triclinic NaPbVO4 in P-1, triclinic (spin-unpolarized) was studied in r2SCAN meta-GGA, where its calculated min. direct gap equals 3.48 eV.
Within r2SCAN+D4, orthorhombic P2NBr7 in Amm2, orthorhombic is found to have a calculated min. direct gap of 2.23 eV.